At the r2SCAN level, an O atom (bonded to 1 In, 1 Ga and 2 Zn; 3.42 Å from the defect) at an O vacancy (charge 0; the missing O was bonded to 1 Ga and 2 Zn; nearest metals Zn at 1.6 Å, Ga at 1.7 Å, Zn at 1.8 Å, Zn at 2.7 Å and Zn at 3.3 Å) in amorphous InGaZnO4 (remark: such values missed their lab check; a learned potential made the glass) shows a quadrupole coupling C_Q of ¹⁷O of 2.85 MHz and a field-gradient asymmetry η of 0.29. At the LAK on r²SCAN geometries level, an O atom (bonded to 2 Ga and 1 Zn; 3.53 Å from the defect) at interstitial H (charge +1; as a hydroxyl; nearest metals Ga at 2.4 Å, In at 2.7 Å, In at 2.7 Å, Ga at 3.0 Å and Zn at 3.3 Å) in non-crystalline In–Ga–Zn oxide with [In]:[Ga]:[Zn] = 1:3:2 (remark: such values missed their lab check; a learned potential made the glass) shows a quadrupole coupling C_Q of ¹⁷O of 5.47 MHz. According to r2SCAN, an O atom (bonded to 1 In and 3 Zn; 3.40 Å from the defect) at an O vacancy holding one H (charge +1; as H on metal; the missing O was bonded to 1 In and 3 Zn; nearest metals Zn at 1.9 Å, Zn at 2.0 Å, In at 2.3 Å, Zn at 2.4 Å and Zn at 3.1 Å) in amorphous In-Zn oxide (In:Zn = 1:3) (remark: such values missed their lab check; a learned potential made the glass) has a quadrupole coupling C_Q of ¹⁷O of 3.06 MHz and a field-gradient asymmetry η of 0.57. At the HSE06 on r²SCAN geometries level, an O atom (bonded to 3 In and 1 Zn; 3.03 Å from the defect) at an O vacancy (charge 0; the missing O was bonded to 2 Ga and 1 Zn; nearest metals Ga at 1.4 Å, Ga at 1.7 Å, Zn at 2.0 Å, Zn at 3.0 Å and In at 3.2 Å) in amorphous In-Ga-Zn oxide (In:Ga:Zn = 2:1:2) (remark: such values missed their lab check; a learned potential made the glass) shows a quadrupole coupling C_Q of ¹⁷O of 3.60 MHz. At the HSE06 on r²SCAN geometries level, an O atom (bonded to 3 Ga at 1.84 to 1.92 Å) in amorphous Ga-Zn-O with Ga:Zn = 5:1 (quenched, defect-free, sample ID 2) (remark: such values missed their lab check; a learned potential made the glass) shows a quadrupole coupling C_Q of ¹⁷O of 5.48 MHz. According to LAK on r²SCAN geometries, an O atom (bonded to 3 In and 1 Ga; 3.00 Å from the defect) at an O vacancy (charge +2; the missing O was bonded to 2 In and 1 Ga; nearest metals In at 2.3 Å, In at 2.3 Å, Ga at 2.4 Å, Zn at 2.6 Å and Zn at 3.4 Å) in amorphous In-Ga-Zn oxide (In:Ga:Zn = 4:2:3) (remark: such values missed their lab check; a learned potential made the glass) has a quadrupole coupling C_Q of ¹⁷O of 2.28 MHz. According to LAK on r²SCAN geometries, an O atom (bonded to 1 Ga and 3 Zn; 3.42 Å from the defect) at an O vacancy holding one H (charge +1; as H on metal; the missing O was bonded to 2 Ga and 1 Zn; nearest metals Ga at 1.7 Å, Zn at 1.8 Å, Ga at 3.0 Å, Zn at 3.5 Å and Zn at 3.5 Å) in amorphous Ga-Zn-O with Ga:Zn = 1:5 (remark: such values missed their lab check; a learned potential made the glass; includes a lasting rearrangement of the glass) has a quadrupole coupling C_Q of ¹⁷O of 2.58 MHz. At the LAK on r²SCAN geometries level, an O atom (bonded to 3 Ga; 3.01 Å from the defect) at interstitial H (charge -1; as a hydroxyl; nearest metals Ga at 2.6 Å, Ga at 2.6 Å, Ga at 2.8 Å, Ga at 2.8 Å and Ga at 2.9 Å) in amorphous Ga2O3 (remark: such values missed their lab check; a learned potential made the glass; metals trap two of the electrons, and in HSE06 such forms are almost never as stable as charge +1) shows a quadrupole coupling C_Q of ¹⁷O of 6.21 MHz.